Computed values

According to HSE06-D3//r2SCAN+rVV10, OH adsorption on fluorinated rutile-phase TiO2(110) (5.2 F_t and 5.2 F_br per nm²) (molecular adsorbate, areal density 0.87 nm⁻²) (remark: not checked against measurements; the program warned about an electronic state; a self-trapped state could be lower; the gap nearly closes, so it's sensitive to the cell and method; depends on the slab's thickness; the surface is metastable, as it has a lower form; a bond of the surface opens) has an electronic adsorption energy ΔE_ads, exothermic negative of -0.33 eV. According to HSE06 ΔSCF on r2SCAN geometries, an O atom (of a hydroxyl; neighbours Ga at 1.95 Å (which has 5 O), Ga at 2.03 Å (6 O), In at 2.32 Å (5 O); H at 0.994 Å; 0.99 Å from the defect) at interstitial H (charge +1; as a hydroxyl; nearest metals Ga at 2.5 Å, Ga at 2.6 Å, Ga at 2.6 Å, In at 2.8 Å and In at 2.9 Å) in amorphous In-Ga-O with In:Ga = 2:1 (remark: a learned potential made the glass; without the cell's charged background, about 0.2 eV higher per unit of positive charge) has a ΔEB(O 1s) with respect to the pristine-film O average of 2.09 eV. At the optB88-vdW//rev-vdW-DF2 level, the reaction Ru(tmm)(CO)3* → Ru(CO)3* + tmm* on Ru(0001) precovered with 7.5 H per nm² (1.59 nm² cell, tmm: trimethylenemethane) (remark: the same calculation in rev-vdW-DF2 missed its lab check on clean surfaces' barriers; an adsorbed state may be short-lived; DFT didn't follow the whole path) shows a reaction barrier measured from the adsorbed reactant of 0.45 eV. At the ωB97X-D3(BJ) level, the gas-phase protolysis Si(CH3)3(N(CH3)2) + HCl → SiCl(CH3)2(N(CH3)2) + CH4 shows an entropy of activation at 298 K and 1 bar (singlet pathway, from separated reactants) of -161.9 J/(mol K) and a zero-point energy correction to the activation enthalpy from separated reactants (singlet pathway) of 9.7 kJ mol⁻¹. According to r2SCAN ΔSCF on r2SCAN+rVV10 geometries, an F atom (in a molecule with no bond to the surface; bonded to C; one of 6 alike) of intact adsorbed hexafluoroacetylacetone (enol) on amorphous SiO2 with 4.1 OH per nm² (coverage 0.69 per nm²) (remark: its lab check passed, but had no case like this; one small patch, and a learned potential made the glass; the surface is metastable, as it has a lower form) has a F 1s core ionization energy (relative to the vacuum level of the surface with no adsorbate, calibrated using one experimental peak) of 693.95 eV. At the HSE06 level, interstitial molecular N2 in amorphous In-Ga-Zn-O with In:Ga:Zn of 2:1:2 (void-adjacent site where it sits as molecular N2 in charge state 0, neither N bonded to a metal, EF at the CBM, relative to N2 gas) (remark: a learned potential made the glass; not checked against measurements; without dispersion; one site in one model) shows an energy required to form the defect in charge state 0 of 1.22 eV. At the DD-r2SCAN level, hydrogen in an interstitial position next to a silver substitutional in diamond cubic elemental silicon (total magnetic moment 2 μB for q = 0 and 1 μB for q = -1) (remark: the spin is unsure; such values missed their lab check) shows a vertical emission energy for recombination of a conduction band electron with the defect in charge state 0 of 0.27 eV, an E_abs for electron photoemission to the conduction band from q = -1 (vertical) of 0.54 eV, a vertical emission energy for radiative hole capture at charge state -1 of 0.61 eV and a vertical photoionisation energy for hole release from charge state 0 of 0.88 eV. At the HSE06-D3(BJ)//r2SCAN+rVV10 level, the reaction SiH4(g) → SiH3* + H* (dissociative adsorption; SiH3 goes to the Al adatom and H to the Al rest atom) at an adatom and the nearest rest atom (bare Al and bare Al) on clean Al-adatom-reconstructed AlN(0001)-2×2 (cell area 1.00 nm²) (remark: its k-points omit Γ, so the gap may be too wide) shows a calculated electronic gap of the thin slab model with its surface states prior to the reaction step of 1.88 eV, an E_HOMO (slab, vs. vacuum, before reaction) of -4.66 eV and a lowest unoccupied energy level of the starting slab with respect to vacuum of -2.78 eV. At the HSE06-D3(BJ)//r2SCAN+rVV10 level, the reaction [C6H6N]* + Ru(EtCp)2 → EtCp* + [C6H6N]Ru(EtCp) (Ru(EtCp)2 = bis(ethylcyclopentadienyl)ruthenium) at a full inhibitor layer of aniline (bound by aniline + OH* → C6H6N* + H2O; 3.6 per nm²), less one molecule per cell, on wurtzite CoO(0001) with 5.7 bridging OH per nm² (a model of cobalt's native oxide) (1.40 nm² cell) (remark: not checked against measurements) shows a reaction energy from the separated reactants to the separated products of 3.29 eV. At the TASK level, C_O near the interface of an a-SiO2 layer on a-InGaZnO4 (model #2) (6.6 Å from interface 1 on the amorphous InGaZnO4 side) (remark: one site in one model; a metastable level in HSE06; the glass itself may hold the carrier; includes a wider rearrangement of the stack; the same calculation in HSE06 missed its lab check) shows an Et − Ev (+1/0), a-InGaZnO4 of 1.49 eV. At the HSE06-D3//r2SCAN+rVV10 level, adsorbed AlCl3 on an unsupported MoS2 monolayer (molecular adsorbate, areal density 0.72 nm⁻²) (remark: not checked against measurements; counts from the monomer, though the vapour can be largely dimers) shows an electronic adsorption energy ΔE_ads, exothermic negative of -1.09 eV. At the HSE06 on r2SCAN geometries level, SnO2 (tetragonal, P42/mnm) with 6.25% As occupancy of the Sn site (1.7×10²¹ cm⁻³) (neutral dopants in a periodic supercell, undoped r2SCAN lattice parameters, without SOC) (remark: not checked against measurements; the Fermi level is uncertain) shows a Fermi level relative to the conduction band minimum of 1.481 eV. According to RPBE//rev-vdW-DF2, SiHCl2 adsorbed on silicon-terminated CoSi2(111) after deposition of 16.1 at./nm² of silicon (supercell area of 1.12 nm²) (remark: the same calculation in rev-vdW-DF2 missed its lab check on clean surfaces) has a formation energy relative to HCl(g), SiH4(g) and H2(g) of -1.60 eV and a ΔΔE_ads vs. clean surface (positive = weaker binding) of 0.14 eV. According to PBE0-D3(BJ)//ωB97X-D3(BJ), the gas-phase dissociative ionization e⁻ + TaF4Cl → TaF3Cl⁺ + F + 2 e⁻ (remark: not checked against measurements) has a thermochemical reaction threshold ΔE(0 K) of 13.24 eV. At the r2SCAN with HSE06 band edges level, a sulfur substitutional on oxygen in hafnium orthosilicate (#141) (remark: a charge may not be stable; the host's gap may be too narrow) shows an E(+1/+2) - E_VBM of 1.66 eV and an E_CBM - E(+1/+2) of 5.59 eV. At the r2SCAN (VASP) level, silver replacing gold at the intrinsic stacking fault on the (111) plane in gold (#225) (remark: this method missed its lab check; no larger than its uncertainty) shows a change in fault energy per 1% of sites, estimated for a dilute random solid solution of 0.0 mJ/m².